Simulation summary

At the HSE06 hybrid DFT level, vacancy-ordered double perovskite Rb2TiCl6 [Fm-3m] shows a mass density of 2.751 g/cm³, a ⟨d_NN⟩ of 2.618 Å, a unit cell dimension a of 10.14 Å and an average Cl nearest-neighbor distance of 2.340 Å. In experiments on Rb2TiCl6 (Fm-3m), the density is 2.92 g/cm³ (298 K) and a = 9.92 Å (K2PtCl6 type).
According to r²SCAN+D3(BJ), TiZr2TaSe8 [C2/m, no. 12] has a mass density of 6.097 g/cm³, a ⟨d_NN⟩ of 2.597 Å, a unit cell dimension a of 13.88 Å, a unit cell dimension b of 3.642 Å, a unit-cell edge length c of 12.66 Å and an angle between the a and c axes of the conventional cell of 117.4 °.
At the HSE06 hybrid DFT level, ordered Cd0.25Hg0.25Mg0.5S0.25Se0.75 [Cm, no. 8] shows a mass density of 4.870 g/cm³, a ⟨d_NN⟩ of 2.561 Å, a unit cell dimension a of 28.48 Å, a unit cell dimension b of 4.249 Å, a unit-cell edge length c of 7.355 Å and an angle between the a and c axes of the conventional cell of 105.0 °.
According to r2SCAN meta-GGA, Sr6Ca6SnSi5 [P-6, no. 174] has a mass density of 3.031 g/cm³, a ⟨d_NN⟩ of 3.192 Å, a unit cell dimension a of 8.149 Å, a unit-cell edge length c of 9.768 Å, an average distance from Sn to its 9 nearest neighbors of 3.394 Å and an average distance from Si to its 9 nearest neighbors of 3.297 Å.
At the r2SCAN meta-GGA level, Cu2ReCo3Si3 [Amm2] shows a mass density of 9.290 g/cm³, a ⟨d_NN⟩ of 2.348 Å, a unit cell dimension a of 2.678 Å, a unit cell dimension b of 11.53 Å, a unit-cell edge length c of 6.650 Å and an average distance from Re to its 15 nearest neighbors of 2.743 Å.
According to r2SCAN meta-GGA, Nb3VMo2Al2 [C2, no. 5] has a mass density of 7.451 g/cm³, a ⟨d_NN⟩ of 2.581 Å, a unit cell dimension a of 7.130 Å, a unit cell dimension b of 7.178 Å, a unit-cell edge length c of 5.012 Å and an angle between the a and c axes of the conventional cell of 90.39 °.
At the r2SCAN meta-GGA level, ZrTiO4 [Pmc21] shows a mass density of 4.330 g/cm³, a ⟨d_NN⟩ of 1.983 Å, a unit cell dimension a of 3.133 Å, a unit cell dimension b of 5.032 Å, a unit-cell edge length c of 9.883 Å and an average distance from Ti to its 6 nearest neighbors of 1.989 Å. As measured, ZrTiO4 (orthorhombic, Pbcn) has a density of 5.15 g/cm³ (theoretical density from unit cell).
At the r2SCAN meta-GGA level, Ta3Ti3In2 [I4mm, no. 107] shows a mass density of 10.35 g/cm³, a ⟨d_NN⟩ of 2.811 Å, a unit cell dimension a of 4.824 Å, a unit-cell edge length c of 12.63 Å, an average distance from Ti to its 8 nearest neighbors of 2.828 Å and an average distance from Ta to its 8 nearest neighbors of 2.869 Å.
According to r2SCAN meta-GGA, Ti3SiO8 [Immm, no. 71] has a mass density of 4.249 g/cm³, a ⟨d_NN⟩ of 1.854 Å, a unit cell dimension a of 5.805 Å, a unit cell dimension b of 6.336 Å, a unit-cell edge length c of 6.369 Å and an average distance from Ti to its 6 nearest neighbors of 1.956 Å.
According to DFT (PBEsol), BiSb3Te3S3 [Pm] has a mass density of 5.933 g/cm³, a ⟨d_NN⟩ of 2.732 Å, a unit cell dimension a of 11.64 Å, a unit cell dimension b of 4.078 Å, a unit-cell edge length c of 12.98 Å and an angle between the a and c axes of the conventional cell of 107.0 °.
At the r2SCAN meta-GGA level, TaNb2HfO8 [Pmmm] shows a mass density of 7.769 g/cm³, a ⟨d_NN⟩ of 2.033 Å, a unit cell dimension a of 3.023 Å, a unit cell dimension b of 6.857 Å, a unit-cell edge length c of 6.941 Å and an average distance from Nb to its 6 nearest neighbors of 2.062 Å.
At the HSE06 hybrid DFT level, Li2SnS3 [Cc] shows a mass density of 2.861 g/cm³, a ⟨d_NN⟩ of 2.382 Å, a unit cell dimension a of 6.872 Å, a unit cell dimension b of 12.01 Å, a unit-cell edge length c of 6.759 Å and an angle between the a and c axes of the conventional cell of 107.8 °. When Li2SnS3 (monoclinic, C2/c) is measured, the density is 3.507 g/cm³ (X-ray density).
At the HSE06 hybrid DFT level, MgBeSnPbP4 [I-4, no. 82] shows a mass density of 4.427 g/cm³, a ⟨d_NN⟩ of 2.334 Å, a unit cell dimension a of 5.610 Å, a unit-cell edge length c of 11.52 Å, an average distance from Sn to its 4 nearest neighbors of 2.534 Å and an average distance from Pb to its 4 nearest neighbors of 2.587 Å.
At the r2SCAN meta-GGA level, In6NSb3As2 [Cm, no. 8] shows a mass density of 5.832 g/cm³, a ⟨d_NN⟩ of 2.539 Å, a unit cell dimension a of 16.26 Å, a unit cell dimension b of 4.325 Å, a unit-cell edge length c of 10.25 Å and an angle between the a and c axes of the conventional cell of 105.8 °.
At the r2SCAN meta-GGA level, Ba6ZnIn3Ge4 [C2] shows a mass density of 5.335 g/cm³, a ⟨d_NN⟩ of 3.042 Å, a unit cell dimension a of 6.822 Å, a unit cell dimension b of 20.56 Å, a unit-cell edge length c of 6.821 Å and an angle between the a and c axes of the conventional cell of 97.26 °.
According to r2SCAN meta-GGA, Ti5SeS3 [Cm, no. 8] has a mass density of 4.532 g/cm³, a ⟨d_NN⟩ of 2.485 Å, a unit cell dimension a of 13.37 Å, a unit cell dimension b of 3.395 Å, a unit-cell edge length c of 9.328 Å and an angle between the a and c axes of the conventional cell of 134.1 °.